Simulation summary

At the r2SCAN meta-GGA level, the (10-14) surface of DyPtAs (P6₃/mmc, hexagonal) shows a surface energy of 1.12 J/m2. According to DD-RSH-CAM, as a correction to r2SCAN+rVV10, the (010) surface of Bi₂Ga₄O₉ (Pbam, orthorhombic) (remark: about 0.8 eV less on a face of like energy; the crystal distorts in a learned potential) has an ionisation energy by DD-RSH-CAM of 7.36 eV and an electron affinity by DD-RSH-CAM of 2.21 eV. According to r2SCAN meta-GGA, the (11-26) surface of Mn2Fe5Al (R-3m) has a surface energy of 2.12 J/m2. At the r2SCAN meta-GGA level, the (111) surface of fcc Th shows a work function of 3.52 eV. Experimentally, Th (fcc (α-Th), Fm-3m) has a work function of 3.4 eV. At the r2SCAN meta-GGA level, Gd4Mo4O11 (Pbam) shows a density of 8.02 g/cm³, an energy above competing phases of -43 meV/atom and a cohesive energy of 6.57 eV/atom. At the r2SCAN meta-GGA level, the (10-11) surface of hcp Ag shows a surface energy of 0.97 J/m2. In the lab, Ag (Fm-3m) shows a mean surface energy of 1.14 J/m² (crystal-vapour). At the r2SCAN meta-GGA level, the (100) surface of rock-salt ThC shows a work function of 2.86 eV. At the r2SCAN+U level, Sm₂MnTiO₆ (P2₁/c, monoclinic) shows an energy of a vacancy of O in a face of 5.56 eV. According to r2SCAN meta-GGA, the (210) surface of CaTi₂SnO₆ (Pmc2₁, orthorhombic) has a surface energy of 0.85 J/m2. At the DFT (PBEsol) level, Zr₃GaC (Cmcm, orthorhombic) shows a net magnetic moment of 0.00 μB/atom. According to an optimally tuned hybrid with spin-orbit coupling, Na₃ReN₃ (P2₁/c, monoclinic) has a calculated band gap of 3.52 eV. According to the study of a defect (r2SCAN, against HSE06's band edges), the N_P defect in CdZnGe₂P₄ (I-4, tetragonal) has a defect's formation energy in mid-gap, under the growth that favours it of 1.80 eV and a defect's formation energy in mid-gap on its cheapest site, under the growth that favours it of 1.80 eV.